Simulation summary

crystal, space group, experimental value, method, result
Zr2FeAl3, Pmna, -, PBE, calculated density 5.25 g/cc; decomposition energy ΔEd (compound minus competing phases) -2 meV per atom; atomization energy per atom 5.09 eV per atom; Fermi-level density of states 0.94 per eV per atom
Ta(BO₃)(TeO₃), P3, -, PBE, calculated density 5.60 g/cc; decomposition energy ΔEd (compound minus competing phases) 21 meV per atom; atomization energy per atom 6.04 eV per atom
anatase TiO₂, I4₁/amd, "band gap 3.2 eV (anatase, bulk)", an optimally tuned hybrid, calculated band gap 3.8 eV
Li3Br2Cl, P-3m1, -, r2SCAN, calculated density 3.10 g/cc; decomposition energy ΔEd (compound minus competing phases) 14 meV per atom; atomization energy per atom 3.29 eV per atom
TiGeBr₆, R3̄, -, HSE06+D3, calculated band gap 1.5 eV
Th₃CoNi₂Ga₃, P6̄2m, -, r2SCAN, net magnetic moment μ 0.0 μB per atom
CsCr₅Te₂Se₆, C2/m, -, PBE, enthalpy of formation -0.6 eV per atom
LaZnSb, P4/nmm, -, r2SCAN, net magnetic moment μ 0.0 μB per atom